DFT results

We ran r2SCAN+rVV10 on the Mg4Sc5In3S16 (-111) surface [P1] and found that its specific surface energy is 0.91 J m-2.

We ran r2SCAN on the SrAl2ThO6 (100) surface [P4/nbm] and found that its specific surface energy is 1.48 J m-2.

We ran r2SCAN+rVV10 on the VO(NO3)3 (110) surface [P21/c] and found that its specific surface energy is 0.12 J m-2.

When the MoO3 (11-23) surface [R3c] is calculated with r2SCAN+U, the specific surface energy is 0.59 J m-2.